Simulation summary

r2SCAN+rVV10 gives the reaction Ga-O + HCl → Ga-Cl + H-O of one molecule with one Ga-O bond in amorphous InGaZnO4 (at one 1.91 Å bond picked for a low transition state and for a low product, with the attacked Ga bonded to 5 O, and the leaving O to 3 Ga at angles of 125° and 131° to the bond, in the product) (remark: a learned potential made the glass; other bonds change too; the molecule falls apart with no barrier) a distance from the attacked Ga to the leaving O of 3.09 Å, a distance from the attacked Ga to the molecule's Cl of 2.59 Å, a distance from the molecule's Cl to the transferred H of 3.41 Å and a distance from the leaving O to the transferred H of 0.99 Å.